{"formula": "cubic InGaAgLa", "sg": "#216", "xc": "MACE-MPA-0 (machine-learned potential)", "energy of formation [eV/atom]": -0.42}
{"formula": "cubic AlAg2", "sg": "#225", "xc": "DFT-PBEsol", "density of states within about 0.2 eV of the Fermi level [states/eV per atom]": 0.387, "mean Fermi velocity [10⁵ m/s]": 11.96, "shear modulus (Hill average) [GPa]": 11.66, "Young's modulus (Hill average) [GPa]": 33.49, "elastic constant C11 [GPa]": 97.89, "elastic constant C12 [GPa]": 81.29}
{"formula": "rhombohedral Zn4Mg3Se7", "sg": "#146", "xc": "DFT-PBEsol", "lowest optical phonon at the zone centre (negative if imaginary) [cm⁻¹]": 66.32, "mean electronic relative permittivity": 6.107, "long-wavelength refractive index (mean over directions)": 2.471}
{"formula": "LaFeF6", "sg": "Fm-3m", "case": "-0.8% biaxial strain in the (110) plane", "xc": "CAM-B3LYP", "lowest optical phonon at the zone centre (negative if imaginary) [cm⁻¹]": -32.57}
{"formula": "tetragonal ordered Cd0.4Zn0.6Te", "sg": "#119", "case": "+1.2% [100]/[001] shear strain", "experimental value": "Cd0.4Zn0.6Te (alloy, zincblende, F-43m): optical gap 1.7 eV (film, direct, thermally evaporated, annealed at 400 C in Ar, UV-VIS-NIR spectroscopy)", "xc": "M05", "calculated band gap [eV]": 2.56}
{"formula": "Pt2Cu3Al3", "sg": "P-62m", "case": "on the lattice of Ni2Cu3Al3", "xc": "DFT-r2SCAN", "density of states within about 0.2 eV of the Fermi level [states/eV per atom]": 0.236}
{"formula": "Ga2AlB2As5", "sg": "R3m", "xc": "DFT-PBEsol", "energy of formation [eV/atom]": -0.03}
{"formula": "RbLi2Bi", "sg": "Fm-3m", "xc": "DFT-PBEsol", "remark": "without LO-TO splitting", "top optical phonon [cm-1]": 218}
{"formula": "cubic MoZnSrBaO6", "sg": "#216", "xc": "DFT-PBEsol", "volume [Å³/atom]": 12.8}
{"formula": "cubic ordered Al0.25Ga0.75Sb", "sg": "#215", "xc": "PET-OMat-S (machine-learned potential)", "energy of mixing from GaSb and AlSb in the F-43m structure [meV/atom]": 1.262}
{"formula": "tetragonal AlNi4Ru2Ge5", "sg": "#139", "xc": "r2SCAN+rVV10", "density of states within about 0.4 eV of the Fermi level [states/eV per atom]": 0.359}
{"formula": "tetragonal AgPd5S", "sg": "#123", "xc": "HISS", "volume [Å³/atom]": 15.4}
{"formula": "hexagonal Zn3Rh2IrZr3", "sg": "#189", "xc": "r2SCAN+rVV10", "energy of formation [eV/atom]": -0.66}
{"formula": "orthorhombic ZnAu", "sg": "#51", "xc": "DFT-PBEsol", "density of states within about 0.4 eV of the Fermi level [states/eV per atom]": 0.232, "Drude plasma energy (mean over directions) [eV]": 9.405, "resistivity times mean free path, ρλ (mean over directions) [10⁻¹⁶ Ω m²]": 8.195}
{"formula": "rhombohedral W5Ti2", "sg": "#166", "xc": "DFT-r2SCAN", "density of states within about 0.2 eV of the Fermi level [states/eV per atom]": 0.795}
{"formula": "BaSrScNbO6", "sg": "Cm", "case": "+1% biaxial strain in the (001) plane, other dimensions held", "xc": "DFT-PBEsol", "energy relative to the unstrained cell [meV/atom]": 3.005, "mean in-plane stress, positive in tension [GPa]": 3.532}
{"formula": "tetragonal Zn2Pd3Ti", "sg": "#123", "xc": "DFT (LDA)", "remark": "doubtful: it includes the strain energy of another functional's geometry", "energy of formation [eV/atom]": -0.64}
{"formula": "orthorhombic WNb", "sg": "#74", "xc": "DFT-HSE06", "calculated band gap [eV]": 0.00}
{"formula": "cubic AlTi", "sg": "#227", "xc": "vdW-DF2", "volume [Å³/atom]": 16.9}
{"formula": "Cd3HgSeTe3", "sg": "Amm2", "xc": "DFT (LDA)", "density of states within about 0.2 eV of the Fermi level [states/eV per atom]": 0.338}
{"formula": "Al2BP3", "sg": "Imm2", "case": "+1.5% biaxial strain in the (001) plane", "xc": "SOGGA11", "energy relative to the unstrained cell [meV/atom]": 3.842, "mean in-plane stress, positive in tension [GPa]": 2.400}
{"formula": "tetragonal Cu2Cr3", "sg": "#139", "case": "at 4 GPa", "xc": "DFT-r2SCAN", "remark": "doubtful", "lowest optical phonon at the zone centre (negative if imaginary) [cm⁻¹]": 160.5}
{"formula": "orthorhombic Zn2CaSiGe", "sg": "#63", "xc": "PET-MAD-S 1.6 (machine-learned potential)", "energy of formation [eV/atom]": -0.36}
{"formula": "Ca2Co4B4ON", "sg": "Cmmm", "case": "-1.2% uniaxial strain along [100]", "xc": "DFT-r2SCAN", "lowest optical phonon at the zone centre (negative if imaginary) [cm⁻¹]": 178.6}
{"formula": "tetragonal LiNaK2Te2", "sg": "#115", "xc": "PET-OMat-S (machine-learned potential)", "elastic constant C44 [GPa]": 9.70, "Poisson's ratio (Hill average)": 0.261, "longitudinal speed of sound in a polycrystal [km/s]": 3.233, "transverse speed of sound in a polycrystal [km/s]": 1.838, "elastic Debye temperature [K]": 189.0}
{"formula": "trigonal AlKRb2F6", "sg": "#164", "xc": "revTPSS", "calculated smallest direct gap [eV]": 5.920}
{"formula": "tetragonal Al3V4", "sg": "#139", "xc": "PET-OMat-S (machine-learned potential)", "elastic constant C44 [GPa]": 94.93, "Poisson's ratio (Hill average)": 0.283, "longitudinal speed of sound in a polycrystal [km/s]": 7.172, "transverse speed of sound in a polycrystal [km/s]": 3.944, "elastic Debye temperature [K]": 536.9}
{"formula": "Y3NiAg2", "sg": "C2/m", "xc": "DFT-r2SCAN", "density of states within about 0.4 eV of the Fermi level [states/eV per atom]": 0.661, "highest zone-centre vibration of the computed cell [cm⁻¹]": 173.2}
{"formula": "La2RhPd", "sg": "P4/mmm", "xc": "DFT-HSE06", "density of states within about 0.2 eV of the Fermi level [states/eV per atom]": 0.533}
{"formula": "trigonal Nb4Ta2C3", "sg": "#164", "xc": "DFT-PBEsol", "remark": "without LO-TO splitting", "top optical phonon [cm-1]": 647}
{"formula": "monoclinic TiHf2Se4Te2", "sg": "#12", "xc": "rev-vdW-DF2", "volume [Å³/atom]": 26.2}
{"formula": "Rb2NbSeCl5", "sg": "I4mm", "xc": "DFT-r2SCAN", "lowest optical phonon at the zone centre (negative if imaginary) [cm⁻¹]": 13.97, "mean electronic relative permittivity": 3.359, "long-wavelength refractive index (mean over directions)": 1.833}